Computed values

- SiH3 adsorbed on the Si-terminated (110) face of Mo3Si after preadsorption of 3.0 CO species per nm², supercell area of 1.35 nm²: rev-vdW-DF2 q_ads (Bader) -0.29 e, ΔΦ (after minus before adsorption) -0.17 eV, highest-frequency harmonic mode of the adsorbate 2195 cm⁻¹
- aqueous-phase Si–N bond scission by HF + H3O⁺ in the SiCN model cluster SiF3-N(CH3)SiH3, associative route in 1 M pre-associated etchant with 3 extra explicit solvent waters: ωB97M-V/SMD//B3LYP-D4 (remark: this method missed its lab check) reactant complex (RC) electronic energy relative to infinitely separated reactants -22.2 kJ/mol, electronic energy ΔE of transition state 1 (hydrogen transfer and Si–F bond formation) referenced to the free reactants -18.4 kJ/mol, electronic energy of INT1 (adduct) relative to the isolated reactants -54.0 kJ/mol, electronic energy of TS2 (H transfer) relative to the separated reactants -52.6 kJ/mol, electronic energy of the second reaction intermediate (adduct) measured from the reactants at infinite separation -106.1 kJ/mol, relative electronic energy of the product complex (separated reactants set to zero) -156.2 kJ/mol
- amorphous SiO2 with a surface OH density of 4.1 nm⁻², reaction (O)2ZrCl2* + H2O → (O)2ZrCl(OH)* + HCl (co-reactant's ligand exchange; following O-H* + ZrCl4 → O-ZrCl3* + HCl and then O-H* + O-ZrCl3* → (O)2ZrCl2* + HCl; the grafted Zr is bonded to two O and one OH of the surface), cell area 1.45 nm²: rev-vdW-DF2//r2SCAN+rVV10 (remark: not checked against measurements; includes a rearrangement of the surface; one patch of a glass that a learned potential made) pre-reaction adsorption energy (negative = energetically favorable) -1.01 eV
- zircon-type ZrSiO4, interstitial titanium: r2SCAN with HSE06 band edges (remark: a lower state may be missing; the carriers may be the host's own; a charge may not be stable) q_min (lowest stable charge state) -2 e
- Si(100)-(2×1), with one NH2 and one H on each dimer, and every NH2 on the same side of the row, etch step (*Si)2(*SiH)Si(NH2) + HBr(g) → (*Si)(*SiH)SiBr(NH2) + *SiH (HBr breaking the Si-Si back bond), 1.18 nm² cell: HSE06-D3(BJ)//r2SCAN+rVV10 (remark: not checked against measurements) energy change on forming the product from the separated reactants at the most favourable site identified -0.43 eV
- fluorinated m-ZrO2(-111) with 18.0 F/nm², reaction ZrI3* + F* + HI(g) → ZrI4* + HF(g) at a top Zr atom (originally bonded to 6 F; already out on the surface, 6.4 Å from its lattice site), for a reconstructed variant of the surface, lateral cell area 1.33 nm²: RPBE//r2SCAN+rVV10 (remark: not checked against measurements; a state may be metastable; includes a rearrangement of the surface; the surface has many rebuilt forms, and lower ones may exist; the surface is metastable, as it has a lower form) reaction energy of the ligand uptake step 0.82 eV
- Cu(100) (clean surface), N atom (in C6H18N3Ti; bonded to 2 C and Ti; one of 2 alike) of the adsorbed product of the step Ti(NMe2)4 → Ti(NMe2)3* + NMe2*, areal coverage of 0.99 per square nanometer: r2SCAN ΔSCF on r2SCAN+rVV10 geometries (remark: not checked against measurements; the product may have lower forms) N 1s BE shift vs. N bonded to 2 C and Ti in Ti(NMe2)4(g) (adsorbate-free surface WF added) -0.12 eV, initial-state part of the N 1s shift (relative to N bonded to 2 C and Ti in gaseous Ti(NMe2)4, after adding the adsorbate-free surface's work function) 1.87 eV, final-state (screening) part of the N 1s shift (relative to N bonded to 2 C and Ti in gaseous Ti(NMe2)4, after adding the adsorbate-free surface's work function) -1.99 eV
- amorphous In-Ga-Zn oxide (In:Ga:Zn = 3:2:1), O atom (bonded to 2 In, 1 Ga and 1 Zn; to 1 In, 1 Ga and 1 Zn without the defect; 3.93 Å from the defect) at an O vacancy with one H 2.3 Å away (charge -1; as H on metal; the missing O was bonded to 2 In and 2 Ga; the metals nearest to the vacant site are In at 1.8 Å, Ga at 2.2 Å, In at 2.4 Å, Ga at 2.4 Å and In at 2.8 Å): r²SCAN (remark: not checked against measurements; a learned potential made the glass; metals trap two of the electrons, and in HSE06 such forms are almost never as stable as charge +1; without the cell's charged background, about 0.2 eV higher per unit of positive charge; with the core hole its sign may differ) initial-state contribution to the O 1s binding energy shift from the average over O atoms in the defect-free film 0.76 eV, change in the atom's initial-state O 1s binding energy on introducing the defect 0.37 eV
- thermal ALD of Mo5Si3 on Si-terminated Mo5Si3(110) from MoF5, then SiCl4, then H2, doses: 10 Pa for 2 s then 100 Pa for 10 s then 100 Pa for 10 s, with 5 s purges: a mean-field microkinetic model on optB88-vdW//rev-vdW-DF2 (worse than guessing on published processes) (remark: this model missed its lab check; growth from the precursor alone may be false; saturation is unsure, as dense layers rebuild the surface; self-limited growth, off the film's composition; the outcome rests on a by-product's vapour pressure, which is very unsure) net growth per cycle (GPC) of Mo at 200 °C 0.33 atoms/nm², net growth per cycle (GPC) of Si at 200 °C 0.00 atoms/nm²
- perovskite SrZrO3 with 1 Bi for Sr and 1 Li for Sr in 8 formula units, lowest arrangement found, stress-free, space group Pm, pseudocubic axes a ≤ b ≤ c, single domain at 0 K and fixed strain: LDA (remark: the same calculation in r2SCAN+rVV10 missed its lab check; the cell is polar, so this may be a frozen ferroelectric's response) mean zero-frequency dielectric permittivity ε(0) 35.3, static k-value in the a direction 33.6, static relative permittivity along the b axis 34.0, εc(0) 38.2
- antipolar orthorhombic (Pbca) ZrO2 with N on 3.12% of the anion sites and H on 3.12% of the anion sites, stress-free, Zr32O60N2H2 cell: r2SCAN+rVV10 Zr effective coordination number 6.8, mean Zr bond length 2.150 Å, O effective coordination number 3.4, mean O bond length 2.148 Å, N effective coordination number 4.0, mean N bond length 2.129 Å
- single Co adatom on uncoated GaAs(110): HSE06//r2SCAN+rVV10 (remark: the same calculation in r2SCAN+rVV10 missed its lab check on barriers; the adatom is metastable, as it's lower once it enters or rearranges the surface; it may sink or react before it hops; it lies within the top layers, so is no ordinary adatom) hopping diffusion barrier E_hop along the lowest-barrier direction 0.384 eV
- (0001) face of beta-Si3N4 carrying 6.0 NH2 sites and 6.0 NH sites per nm², band of the C-C stretch of CH3 bonded to C (mixed with the rock of CH3 bonded to C; bend of CH bonded to two C and Ru; one mode per cell) at the reacting site after the step N-H* + Ru(EtCp)(dmpd) → N-Ru(EtCp)* + Hdmpd (dmpd = 2,4-dimethylpentadienyl), 1.5 nm² surface cell: rev-vdW-DF2 (remark: such values missed their lab check in r2SCAN+rVV10; the product may have lower forms) harm. freq. 960 cm⁻¹
- iridium interstitial in amorphous Zn2SiO4, energetically preferred site of each cell, arithmetic mean over cells: r²SCAN (remark: not checked against measurements; a learned potential made the glass) trap level Et − Ev (3+/2+) 0.79 eV, trap level Et − Ev (2+/+) 1.40 eV, trap level Et − Ev (+/-) 2.38 eV
- wurtzite AlN, titanium–lithium complex (Ti_Al–Li_Al), charge 0, spin 1/2, about Cs symmetry, nucleus: N with 4 Al at 1.89 to 1.90 Å, 2.89 Å from the atom with the most spin: DD-PBE0 on HSE06 geometries ¹⁴N Fermi contact hyperfine constant 3.53 MHz, ¹⁴N dipolar HFCC A_dip (A∥ = A_iso + 2A_dip) 2.52 MHz, ¹⁴N NQCC 0.20 MHz, atomic spin population (Voronoi partitioning) 0.043 electrons
- beta-Ga2O3 [C2/m], germanium–iron complex (Ge_Ga–Fe_Ga), charge +1, spin 5/2, on the Ga site with 4 O at a mean 1.84 Å and the Ga site with 6 O at a mean 2.00 Å, about C1 symmetry, nucleus: Ga with 4 O at 1.83 to 1.86 Å, 3.28 Å from the atom with the most spin: PBEsol on HSE06 geometries ⁶⁹Ga quadrupole coupling constant 13.9 MHz, atomic spin population (Voronoi partitioning) 0.010 electrons